Calculated properties

Task: estimate the transition-state theory on optB88-vdW//r2SCAN+rVV10 result for the reaction Ru(tmm)(CO)3 → Ru(tmm)(CO)2* + CO (Ru(tmm)(CO)3 = tricarbonyl(trimethylenemethane)ruthenium) at a full inhibitor layer of ethanol (bound by EtOH + OH* → C2H5O* + H2O; 4.5 per nm²) on hydroxylated monoclinic ZrO2(-111) with 4.5 bridging OH nm⁻² (1.33 nm² cell, gas at 10 Pa) (remark: not checked against measurements; a higher saddle may lie on the way; from a constrained structure, not a true saddle; other bonds change too; the constraint may raise the top; with estimated vibrations).
Answer: log10 of the site-normalised net rate (s⁻¹) at 150 °C, parallel reactions not considered -34.3, log10 of the site-normalised net rate (s⁻¹) at 250 °C, parallel reactions not considered -27.9 and log10 of the site-normalised net rate (s⁻¹) at 350 °C, parallel reactions not considered -23.5

Task: estimate the transition-state theory on r2SCAN+rVV10 result for the reaction Ru(EtCp)2 → C14H17Ru* + H* (by C-H scission; Ru(EtCp)2 = bis(ethylcyclopentadienyl)ruthenium) at a full inhibitor layer of (dimethylamino)trimethylsilane (bound by SiMe3(NMe2) → SiC5H14N* + ½ H2; 2.0 per nm²) on clean Cu(100) surface (1.01 nm² cell, gas at 10 Pa) (remark: not checked against measurements; assumes that the H is carried off; crowded by its periodic images; with estimated vibrations).
Answer: log10 of the site-normalised net rate (s⁻¹) at 150 °C, parallel reactions not considered -13.1, log10 of the site-normalised net rate (s⁻¹) at 250 °C, parallel reactions not considered -10.7 and log10 of the site-normalised net rate (s⁻¹) at 350 °C, parallel reactions not considered -9.1

Task: estimate the transition-state theory on optB88-vdW//r2SCAN+rVV10 result for the reaction [C3H5O]* + Ru(tmm)(CO)3 → [C3H5O]Ru(tmm)(CO)2* + CO (Ru(tmm)(CO)3 = tricarbonyl(trimethylenemethane)ruthenium) at a full inhibitor layer of acetone (bound by acetone → C3H5O* + ½ H2; 4.4 per nm²) on clean Ru(0001) surface (1.57 nm² cell, gas at 10 Pa) (remark: not checked against measurements; from a constrained structure, not a true saddle; the final products' energy is unknown; with estimated vibrations).
Answer: log10 of the site-normalised net rate (s⁻¹) at 150 °C, parallel reactions not considered -17.9, log10 of the site-normalised net rate (s⁻¹) at 250 °C, parallel reactions not considered -14.7 and log10 of the site-normalised net rate (s⁻¹) at 350 °C, parallel reactions not considered -12.5

Q: What does transition-state theory on r2SCAN+rVV10 give for the reaction Co(CO)2* + H2 → CoH(CO)2* + H* (with that H on an atom that held the fragment) on methylated amorphous SiO2 (a model of SiOCH), with 2.8 Si-CH3 and 1.4 OH per nm², carrying the product of O-H* + CoCp(CO)2 → O-Co(CO)2* + CpH (1.45 nm² cell, gas at 10 Pa) (remark: not checked against measurements; a structure isn't fully relaxed; one patch of a glass that a learned potential made; the product can fall back, so it assumes a further step that takes 1 s; the slab may have a lower form; with estimated vibrations)?
A: The log10 of the site-normalised net rate (s⁻¹) at 150 °C, parallel reactions not considered is -9.2, the log10 of the site-normalised net rate (s⁻¹) at 250 °C, parallel reactions not considered is -9.5, the log10 of the site-normalised net rate (s⁻¹) at 350 °C, parallel reactions not considered is -9.8 and the log10 of the site-normalised net rate (s⁻¹) at 450 °C, parallel reactions not considered is -10.0.